First-principles data

When conduction-band electrons in orthorhombic ZnAlON in Pca2$_1$ is calculated with r2SCAN + SOC, the maximum S²σ/τ at room temperature is 2.3 ×10¹⁰ W/(m K² s), the maximum S²σ/τ at 600 K is 6.3 ×10¹⁰ W/(m K² s) and the maximum S²σ/τ at 900 K is 11 ×10¹⁰ W/(m K² s).